First-principles data

* Cs$_2$LaScCd$_2$S$_6$ (space group C2/m), 1 + 1 superlattice: PBEsol calculated energy gap 2.2 eV
* Hf$_6$Ge$_2$N (space group P-31m): HSE06 calculated energy gap 0.0 eV